Computed values

| Crystal | Space group | Case | Functional | Remark | Result |
|---|---|---|---|---|---|
| tungsten monocarbide | P-6m2 | Pt diffusion via vacancies, on C's site, paired with a vacancy of C | r2SCAN | - | Bader charge on Pt at the saddle point -0.76 e; m_Pt at the TS 0 μB; defect relaxation volume in the saddle-point configuration 16.8 Å3; nearest platinum-carbon distance at the transition state 2.10 Å; nearest platinum-tungsten distance at the transition state 2.28 Å |
| α-aluminium oxide | R-3c | Al-site Hg, net spin 1 μB at charge -2 and 0 μB at charge -3 | HSE06 | - | transition level ε(-2/-3) measured from the VBM 7.40 eV; transition level ε(-2/-3) measured down from the CBM 0.72 eV |
| N vacancy near the Si3N4/GaN interface, polar faces of GaN | - | 0.8 Å into the GaN from interface 2, the N face, (000-1), of GaN against Si3N4, at a site bonded to 3 Ga + 1 Si | TASK | one site in one model; not converged with the cell's size; the same calculation in HSE06 missed its lab check | (+1/-1) charge transition level above the VBM of GaN 2.08 eV; (-1/-2) charge transition level above the VBM of GaN 2.81 eV; (-2/-3) charge transition level above the VBM of GaN 2.98 eV |
| Si dangling bond (Si₂Ge back-bonds) near the interface of HfO2/SiO2 with Si0.75Ge0.25(001) strained to the Si lattice | - | 0.4 Å into the Si0.75Ge0.25 from interface 1, the upper (001) face of Si0.75Ge0.25 against SiO2, total charge 0, reaction: Si-H + H′2 → Si-H′ + HH′ | r2SCAN + harmonic transition-state theory | one path at one site in one model; more than one step, with one saddle converged; only H's modes are counted; no tunnelling; the same calculation in HSE06 missed its lab check | H/D KIE for the forward step at 125 °C 3.6; H/D KIE for the forward step at 400 °C 2.6; ratio of reverse rate constants for H and D, kr(H)/kr(D), at 125 °C 3.3; ratio of reverse rate constants for H and D, kr(H)/kr(D), at 400 °C 2.5 |
| germanium-I | - | monovacancy paired with O at an interstitial site, net spin 0 μB at charge 0 and 1 μB at charge -1 | r2SCAN | depends on the cell's size; such values missed their lab check | photoluminescence linewidth at 0 K for recombination of a conduction-band electron with the defect in charge state 0 0.07 eV; 0 K emission peak width (FWHM) for capture of a VBM hole by the -1 charge state 0.05 eV |
| amorphous SiO2 with 1.4 free OH per nm² | - | etch step (*O)Si(OH)3 + H2O(g) + H2O(g) → *OH + H2O(g) + Si(OH)4(g) (H2O breaking the last Si-O back bond, with a second H2O as the proton's relay; once the site has reacted with 2 H2O), at the Si that starts bonded to O at 1.62, O at 1.63, O at 1.63 and O at 1.64 Å, whose 1.64 Å bond breaks, 1.45 nm² cell | r2SCAN+rVV10 | one patch of a glass that a learned potential made; one site of one small amorphous model; the surface is metastable, as it has a lower form | new O-H bond length in the product 0.96 Å |
| ordered ZnSe0.25S0.75 | P-43m | S-site H, an ordered alloy | r2SCAN | - | Bader charge of the H atom in charge state +1 -0.45 e; Bader charge of the H atom in charge state -1 -0.45 e |
| amorphous InGaO_x (In/Ga = 1/5) | - | O atom (bonded to 1 In and 2 Ga; 3.29 Å from the defect) at an O vacancy holding one H (charge +1; as H on metal; the missing O was bonded to 1 In and 2 Ga; nearest metals Ga at 1.7 Å, Ga at 1.8 Å, In at 2.6 Å, Ga at 3.3 Å and In at 3.7 Å) | r2SCAN | not checked against measurements; a learned potential made the glass; without the cell's charged background, about 0.2 eV higher per unit of positive charge; with the core hole its sign may differ | initial-state O 1s core-level binding energy shift relative to the O average in the defect-free film 0.21 eV; initial-state ΔBE(O 1s) vs. the same atom without the defect -0.23 eV |
| bare (110) face of GaP | - | reaction As(CH3)3(g) → As(CH3)2* + CH3* (dissociative adsorption; As(CH3)2 goes to the P atom and CH3 to the Ga atom) at two bonded surface atoms (bare Ga and bare P), 1.25 nm² cell | r2SCAN+rVV10 | this method missed its lab check on barriers; a higher saddle may lie on the way | intrinsic activation energy (adsorbed state to transition state) 2.54 eV; energy of the activated complex with the isolated reactants taken as zero 1.26 eV; reverse barrier 2.52 eV |
| monoclinic HfO2 | P21/c | Lu on Hf's site next to Lu on Hf's site, charge -1, spin 1/2, about C1 symmetry, nucleus: Lu with 7 O at 2.15 to 2.32 Å, part of the defect, 2.3 Å from the atom with the most spin | PBEsol on HSE06 geometries | this charge is never the stable one | local spin population from Voronoi analysis 0.010 electrons |
| fluorine-on-oxygen substitutional defect in amorphous indium-gallium-zinc oxide (In:Ga:Zn molar ratio of 1:1:2) | - | mean over sites | DD-PBE0 | a learned potential made the glass; not checked against measurements; a lower hop is often missed; one hop doesn't show how mobile it is; the sites that gave a value needn't be typical | minimum migration barrier for a single F hop in the +1 charge state 1.63 eV |
| cleavage of the Si–O bond in the Sn silicate model cluster SiF3-OSn(OH)3 by aqueous HF2⁻ | - | 3 further explicit waters, etchant at 1 mol/L, a second alternative to the lowest path found, associative path | ωB97M-V/SMD//B3LYP-D4 | this method missed its lab check; the metal has fewer neighbors than in many solids, so may react far more easily than its film; the metal may hold too few waters; forms with a further bridge, which can be much lower, were left out | Δ‡G at 25 °C (greatest increase from the reactants or any preceding local minimum) 46.0 kJ mol⁻¹ |
| diffusion of Ga along the Σ11 (113)[1-10] symmetric tilt GB in fcc Rh | - | - | PBEsol | the same calculation in r2SCAN missed its lab check | vacancy-mediated migration barrier of substitutional Ga on Rh sites along [1-10], as an Ga–vacancy pair 1.01 eV; vacancy-mediated migration barrier of substitutional Ga on Rh sites along [33-2], as an Ga–vacancy pair 1.84 eV; diffusion barrier of the Ga interstitial or interstitialcy along [1-10] 1.93 eV; diffusion barrier of the Ga interstitial or interstitialcy along [33-2] 2.05 eV |
| a 4-atom Fe cluster on β-Si3N4(10-10) with 4.5 NH2 and 4.5 NH per nm² | - | unreacted with the surface | PBEsol | the same calculation in r2SCAN+rVV10 missed its lab check; an atom lies within the surface; rests on an intact structure that is metastable against reacting with the surface; the flat form may be barely stable, or a saddle; the flat form isn't level | energy of the heaped or upright form relative to the flat-lying form -0.93 eV |
| amorphous In2O3 (a-In2O3) | - | In atom (bonded to 5 O at 2.07 to 2.23 Å), defect-free, quenched sample 7 | r2SCAN with semicore states | such values missed their lab check, which had only other elements; a learned potential made the glass | ¹¹⁵In nuclear quadrupole coupling constant (C_Q) 218 MHz |
| extra O atom at an interstitial site near the amorphous ZrO2/amorphous Al2O3 interface | - | 4.3 Å into the amorphous ZrO2 from interface 1, bonded to 1 O + 2 Zr at charge +2, bonded to 3 Zr at charge -2 | r2SCAN | one site in one model; shallow levels aren't counted; includes a wider rearrangement of the stack; the defect moves or rebonds away from this site; its depth differs with its charge | lowest-formation-energy charge state with the Fermi level at the valence band edge of amorphous ZrO2 2 e; stable charge q with the Fermi energy at the amorphous ZrO2 conduction-band edge -2 e |
| Si–C bond cleavage by HF in the low-k organosilicate cluster model Si(OH)3-CH3 in aqueous solution | - | 4 further explicit waters, etchant at 1 mol/L, associative path | r2SCAN-D4/SMD//B3LYP-D4 | this method missed its lab check; the change with temperature is unreliable | log10(k_Eyring/s⁻¹) per bond at 80 °C with 1 mol/L etchant -11.1 |
| P substituting for Si at the coincidence interface of C54 TiSi2(001) with Ta-terminated WC-type TaN(0001) | - | one solute atom per 1.38 nm², matched at 7:19 surface cells, rotated by 4.2°, TaN strained by -1.2% and -1.8%, with a the shortest axis and c the longest | PBEsol | not checked against measurements; an idealized interface, with no sites tried inside the TaN | energy of the solute at its most stable segregation site minus that on a substitutional site in bulk TiSi2 -0.62 eV |
| amorphous InGaZnO4 quenched at 3 K/ps | - | O atom (neighbours Ga at 1.81 Å (which has 5 O), Ga at 1.83 Å (3 O), In at 2.17 Å (5 O); 3.46 Å from the defect) at an O vacancy holding one H (charge -1; as H on metal; the missing O was bonded to 3 Ga; nearest metals Ga at 1.7 Å, Ga at 2.0 Å, Ga at 2.2 Å, Ga at 3.0 Å and Zn at 3.3 Å) | r2SCAN | not checked against measurements; a learned potential made the glass; metals trap two of the electrons, and in HSE06 such forms are almost never as stable as charge +1; without the cell's charged background, about 0.2 eV higher per unit of positive charge; with the core hole its sign may differ | initial-state O 1s core-level binding energy shift relative to the O average in the defect-free film -0.31 eV; initial-state ΔBE(O 1s) vs. the same atom without the defect -0.52 eV |
| 3C-carborundum | F-43m | C-site B paired with Si-site B, 3C polytype, charge -1, spin 1/2, about C3v symmetry | HSE06 | - | total net spin on boron atoms 0.60 electrons; total net spin on carbon atoms 0.28 electrons; total net spin on silicon atoms 0.12 electrons |
| gas-phase protolysis Pt(MeCp)(CH3)2I + HI → Pt(MeCp)(CH3)I2 + CH4 | - | - | ωB97X-D3(BJ) | - | entropy change at 298 K and 1 bar from the separated reactants to the singlet activated complex of step 2 of 2 -147.4 J/(mol K); zero-point correction to the barrier measured from the separated reactants for step 2 of 2 on the singlet pathway 11.8 kJ mol⁻¹ |
| N vacancy near the interface of SiO2 on Si3N4 (model 2) | - | 2.2 Å into the amorphous Si3N4 from interface 2, at a site bonded to 3 Si | HISS | one site in one model; a metastable level in HSE06; the glass itself may hold the carrier; the defect moves or rebonds away from this site; the same calculation in HSE06 missed its lab check | E(-2/-3) − EV, with EV of amorphous Si3N4 4.76 eV |
| amorphous GaZnO_x (Ga/Zn = 1/5) | - | Ga atom (bonded to 4 O; 3.88 Å from the defect) at interstitial H (charge -1; as a hydroxyl; nearest metals Zn at 2.5 Å, Zn at 2.5 Å, Zn at 3.3 Å, Zn at 3.4 Å and Zn at 3.6 Å) | r2SCAN | not checked against measurements; a learned potential made the glass; it may ionize in a larger cell; metals trap two of the electrons, and in HSE06 such forms are almost never as stable as charge +1; without the cell's charged background, about 0.2 eV higher per unit of positive charge; with the core hole its sign may differ | initial-state Ga 1s core-level binding energy shift relative to the Ga average in the defect-free film -0.26 eV; initial-state ΔBE(Ga 1s) vs. the same atom without the defect -0.10 eV |
| bare (11-20) face of AlN | - | reaction Zn(C2H5)2(g) → ZnC2H5* + C2H5* (dissociative adsorption; ZnC2H5 goes to the N atom and C2H5 to the Al atom) at two bonded surface atoms (bare Al and bare N), 1.07 nm² cell | r2SCAN+rVV10 | the path is probably at a poor site; charges from the smooth valence density | summed Bader charge of the atoms from the gas phase in the adsorbed-product state -0.26 e |
| Si-Si bond-breaking attack of HF2⁻(aq) on the Si(OH)3-SiF3 cluster model of silicon | - | 3 further explicit waters, etchant at 1 mol/L, associative path | r2SCAN-D4/SMD//B3LYP-D4 | this method missed its lab check | Gibbs free energy of the product complex relative to the separated reactants at 25 °C -119.6 kJ mol⁻¹ |
| Al | Fm-3m | He trapped at a vacancy, vacancies in equilibrium, under 1 bar of He, if no compound forms | r2SCAN+rVV10 on rescaled r2SCAN geometries | not checked against measurements | log10 of the helium solubility (atoms per host atom) at 100 °C -32.5; log10 of the helium solubility (atoms per host atom) at 400 °C -20.6; log10 of the helium solubility (atoms per host atom) at 800 °C -15.1 |
| C_O with added H near the a-Al2O3/a-InGaZnO4 interface | - | 0.1 Å into the amorphous InGaZnO4 from interface 2 | r2SCAN | one site in one model; a metastable level in HSE06; the glass itself may hold the carrier; the passivant doesn't stay bonded at the defect; an unsure charge correction; its depth differs with its charge; the same calculation in HSE06 missed its lab check | E(+2/+1) − EV, with EV of amorphous InGaZnO4 1.18 eV |
| Ir(C2H4)2(acac) on Ir(211) with 7.7 CO nm⁻² preadsorbed | - | 1.82 nm² cell, acac: acetylacetonate | rev-vdW-DF2 | - | shortest iridium-iridium bond from adsorbate to surface 2.63 Å; shortest interfacial C–Ir bond, adsorbate C to surface Ir 2.25 Å; maximum Ir-C bond length within the adsorbate 2.19 Å; maximum C-C bond length within the adsorbate 1.50 Å; maximum Ir-O bond length within the adsorbate 2.14 Å; maximum C-O bond length within the adsorbate 1.26 Å |
| gas-phase CpH-elimination reaction Rh(cod)Cp + PH3 → Rh(PH2)(cod) + CpH | - | cod: 1,5-cyclooctadiene | PW6B95-D3(BJ)//ωB97X-D3(BJ) | the same calculation in ωB97M-V missed its lab check on transition metals' reaction enthalpies | reaction enthalpy ΔHr (298 K) 146.5 kJ mol⁻¹ |
| gaseous GaMe(OSiH3) | - | name: methyl(siloxo)gallium | binary-encounter-Bethe (BEB) theory on G0W0 levels//ωB97X-D3(BJ) | this method missed its lab check | maximum total electron-impact ionization cross section 12.4 Å² |
| hafnium diboride | P6/mmm | N interstitial migration | r2SCAN | not checked against measurements; a lower path may have been missed | Em (3D diffusion, without ZPE) 1.47 eV; ZPE-corrected migration barrier for 3D diffusion 1.45 eV |
| Si(100)-(2×1), with one Cl on each dimer atom | - | one impact of a neutral 50 eV Ar atom, incident at 55° from the normal, on a line that passes 0.91 Å from Cl 1.9 Å above the top and 1.65 Å from Si 1.2 Å below the top, slab at 0 K | RPBE molecular dynamics | not checked against measurements; one trajectory, not a mean | kinetic energy of the scattered Ar 3.51 eV; retained energy fraction of reflected Ar 7.0 % |